## homogeneous gas reaction in which TaH3Cl2 and AlH3 swap ligands to yield TaH4Cl and AlH2Cl
collision-limit rate theory on ωB97M-V//ωB97X-D3(BJ) results
remark: not checked against measurements; no saddle was found, and the real rate may be far lower; the pair may be trapped as a complex
decadic logarithm of an upper limit on the probability that a collision results in reaction at 100 °C in the high-pressure limit: -4.7
decadic logarithm of an upper limit on the probability that a collision results in reaction at 200 °C in the high-pressure limit: -3.5
decadic logarithm of an upper limit on the probability that a collision results in reaction at 300 °C in the high-pressure limit: -2.7
decadic logarithm of an upper limit on the probability that a collision results in reaction at 400 °C in the high-pressure limit: -2.1

## homogeneous gas reaction in which TaHF4 and AlH3 swap ligands to yield TaH2F3 and AlH2F
collision-limit rate theory on ωB97M-V//ωB97X-D3(BJ) results
remark: not checked against measurements; no saddle was found, and the real rate may be far lower; the pair may be trapped as a complex
decadic logarithm of an upper limit on the probability that a collision results in reaction at 100 °C in the high-pressure limit: -0.1
decadic logarithm of an upper limit on the probability that a collision results in reaction at 200 °C in the high-pressure limit: -0.1
decadic logarithm of an upper limit on the probability that a collision results in reaction at 300 °C in the high-pressure limit: -0.1
decadic logarithm of an upper limit on the probability that a collision results in reaction at 400 °C in the high-pressure limit: -0.1